- MgCuAs(112̄0) surface in P3m1, no. 156, 8.2 Å thick film: AM05 calculated minimum direct band gap 0.243 eV
- BaSrCuO₃ in C2/c, no. 15: r2SCAN mean Ba–neighbor distance (7 nearest neighbors) 2.694 angstrom, mean Sr–neighbor distance (7 nearest neighbors) 2.669 angstrom